Crystal  Method  Remark  Thermochemical threshold energy at 0 K [eV]
gas-phase dissociative electron attachment e⁻ + HfCpCl3 → HfCpCl2⁻ + Cl  B2GP-PLYP-D3(BJ)//ωB97X-D3(BJ)  not checked against measurements; a ground state's spin is unsure  4.33
reaction ZnCl(NH2)(g) + e⁻ → ZnCl⁺(g) + NH2(g) + 2e⁻  r2SCAN-D4//ωB97X-D3(BJ)  not checked against measurements  12.46